Simulation summary

Calculations on rubidium silver zinc sulfide (RbAgZnS2) [C2/c] with MS0 (remark: doubtful: it includes the strain energy of another functional's geometry) yield a formation enthalpy of -0.73 eV per atom.

Calculations on the V-Rh compound VRh7 [Fm-3m] with SCAN yield a formation enthalpy of -0.21 eV per atom.

Calculations on MgCdZn3Te5 [R3m] with BLYP yield a formation enthalpy of -0.61 eV per atom.

Calculations on the Au-Ag compound Au2Ag3 [R-3m] with DFT-LDA yield a formation enthalpy of -0.04 eV per atom.

Calculations on W4Mo2C3Si3 [P3m1] with HSE yield a formation enthalpy of -0.08 eV per atom.

When Rb2TiBr6 (Fm-3m) is measured, the formation enthalpy is -1517 kJ/mol. With DFT-LDA, we obtain for rubidium titanium bromide (Rb2TiBr6) [I4/m] a formation enthalpy of -1.92 eV per atom.

Calculations on Sc2SSe2 [Immm] with MS0 yield a formation enthalpy of -1.92 eV per atom.

Calculations on Ca2Ag8ZnHg [P-6m2] with PET-MAD-S 1.6 (machine-learned potential) yield a formation enthalpy of -0.16 eV per atom.

Calculations on magnesium yttrium aluminum germanide (MgYAlGe2) [P3m1] with r2SCAN+SOC yield a formation enthalpy of -0.59 eV per atom.

With GGA-PBEsol, we obtain for calcium magnesium carbide (Ca3MgC8) [Immm] a formation enthalpy of 0.23 eV per atom.

With r²SCAN, we obtain for PtNiB2 [Pmn21] a formation enthalpy of -0.08 eV per atom.

Calculations on MnRhPtAl [F-43m] with HSE yield a formation enthalpy of -1.04 eV per atom.

Calculations on the La-Zr-Zn compound LaZr2Zn [P4/mmm] with MS-PBEl yield a formation enthalpy of -0.05 eV per atom.

With DFT-LDA, we obtain for Bi4As2Se3S [Cm] (remark: doubtful: it includes the strain energy of another functional's geometry) a formation enthalpy of -0.20 eV per atom.

Calculations on Na3GaP2O8 [C2/m] with DFT-LDA (remark: doubtful: it includes the strain energy of another functional's geometry) yield a formation enthalpy of -2.52 eV per atom.

With SevenNet-l3i5+D3(BJ) (machine-learned potential), we obtain for rubidium lithium cadmium oxide (RbLiCd3O4) [Cm] a formation enthalpy of -1.26 eV per atom.

With vdW-DF-cx, we obtain for lead zinc sulfide (PbZnS2) [Pmn2_1] (remark: doubtful: it includes the strain energy of another functional's geometry) a formation enthalpy of -0.58 eV per atom.

Calculations on the Gd-Rh-Zn compound Gd3RhZn2 [P4/mmm] with r²SCAN yield a formation enthalpy of -0.48 eV per atom.

Calculations on NaBHfO4 [I-4] with GGA-PBEsol yield a formation enthalpy of -2.68 eV per atom.

Measurements on Ag2CdSnS4 (phase not stated) find a formation enthalpy of -383.3 kJ/mol (298 K). With r²SCAN, we obtain for Ag2CdSnS4 [I-42m] a formation enthalpy of -0.47 eV per atom.

With HSE, we obtain for Ca3Zn2P4 [C2/m] a formation enthalpy of -0.95 eV per atom.

With optB88-vdW, we obtain for the Mg-Sc-Pd compound MgSc3Pd2 [P4/mmm] a formation enthalpy of -0.63 eV per atom.

Calculations on Hf3C2 [R-3m] with r²SCAN yield a formation enthalpy of -0.94 eV per atom.

Calculations on silver vanadium oxide (AgVO3) [R-3] with HSE yield a formation enthalpy of -1.68 eV per atom.